Calculations on Zr$_{3}$S$_{2}$TeSe$_{3}$ (P1) with rev-vdW-DF2 yield an energy of mixing from Zr3S2Se4 and Zr3S2Te4 in the R3 structure of 3.415 meV/atom.